Computed values

Ca2Mg2SeS3 (Amm2) / DFT (r2SCAN) / orientationally averaged effective hole mass (harmonic average) 0.904 mₑ / highest Γ-point phonon frequency of the simulation cell 350.6 cm⁻¹
NbPt2 intermetallic (No. 71) / PBEsol+DMFT / maximum dynamically screened moment of a d shell in the paramagnetic state 0.082 μB / max. d-shell μ_inst 1.720 μB / ratio of the quasiparticle effective mass to the band mass 1.061
YAgSn2S4 (yttrium silver tin sulfide) (No. 10), uniaxial strain ∥ [001]: +1% / PET-OMat-S (machine-learned potential) / volume 23 Å³ per atom
Al3NP2 (No. 186), at p = 5 GPa / hybrid DFT (HSE06) / calculated min. direct gap 0.952 eV
TaNb2N3 (tantalum niobium nitride) (No. 123) / hybrid DFT (HSE06) / volume 13 Å³ per atom
chalcopyrite MgSnP2, uniaxial strain ∥ [110]: +1.2% / DFT (r2SCAN) / strain energy 0.833 meV/atom / σ (uniaxial, tension positive) 0.885 GPa
YSc2Rh3Ni6 intermetallic (No. 12) / optB86b-vdW / calculated energy band gap 0.0 eV
CuAuSn intermetallic (No. 139) / hybrid DFT (HSE06) / calculated energy band gap 0.0 eV
AlP (aluminum phosphide) (No. 136), (100) plane strained biaxially by +3%, remaining dimensions unchanged / hybrid DFT (HSE06) / calculated energy band gap 2.4 eV; vs measured: unstrained AlP (phase not stated): band gap 2.45 eV (approximate)
SiAsH (No. 160) / PET-OMAD-S+D3(BJ) (machine-learned potential) (remark: doubtful: it relaxed to a cell whose proportions differ from the given one's by over 8%) / volume 17 Å³ per atom
WC-type ruthenium monoboride, +2.4% (11-20) biaxial strain / hybrid DFT (HSE06) / lowest zone-center optical phonon frequency (negative if imaginary) 496.5 cm⁻¹
GaAl3Sb3As (No. 25) / vdW-DF3-opt1 / volume 28 Å³ per atom
BaSrBiSbO6 (No. 8) / DFT (LDA) / E_form -2.4 eV/atom
NiAs-type niobium monosulfide (No. 194), -3% (10-10) biaxial strain / hybrid DFT (HSE06) (remark: without LO-TO splitting) / ω_max(Γ) 421 cm⁻¹
ZrMn2O6 (P-31m) / hybrid DFT (HSE06) (remark: not the ground state) / orientationally averaged effective hole mass (harmonic average) 1.665 mₑ / largest local spin magnetic moment μ_spin 2.709 μB
Ba2Ag2SeTeCl2 (No. 99) / DFT-PBEsol (remark: without LO-TO splitting) / ω_max(Γ) 219 cm⁻¹
wurtzite boron phosphide, -1% (0001) biaxial strain / DFT (LDA) / strain energy 3.743 meV/atom / avg. in-plane stress (+ = tension) -5.117 GPa
SrPbCu2O2S2 (P3m1) / rVV10 / calculated energy band gap 0.0 eV
Sb4Se3 (No. 166) / vdW-DF-cx (remark: doubtful: it includes the strain energy of another functional's geometry) / E_form -0.2 eV/atom
TiPd3 (I4/mmm) / WC / DOS within ~0.4 eV of EF 0.663 states/eV per atom
Pd4CuAl3 intermetallic (No. 123) / DFT-PBEsol / lowest zone-center optical phonon frequency (negative if imaginary) 77.94 cm⁻¹ / phonon-limited basal-plane resistivity at 300 K 7.820 micro-ohm cm / phonon resistivity ρph parallel to c at T = 300 K 9.216 micro-ohm cm / total EPC strength λ 0.343 / electron mean free path (EMFP) at 300 K 14.60 nm
KNa2VO4 (potassium sodium vanadium oxide) (No. 121) / DFT-PBEsol / volume 15 Å³ per atom
C15 NbCr2 (No. 227), +1% (001) biaxial strain / DFT (r2SCAN) / mass density 7.868 g/cc / mean nearest-neighbor separation 2.573 Å / shortest bond length from Cr to its first coordination sphere 2.440 Å / distance from Cr to its farthest first-shell neighbor 2.469 Å / (001) out-of-plane strain -1.398 %; vs measured: unstrained NbCr2 (Fd-3m): density 7.76 g/cm³
GaAl2P2As (No. 119), (001) plane strained biaxially by +4.5%, remaining dimensions unchanged / DFT (r2SCAN) / mean nearest-neighbor separation 2.457 Å / shortest bond length from P to its first coordination sphere 2.446 Å / distance from P to its farthest first-shell neighbor 2.456 Å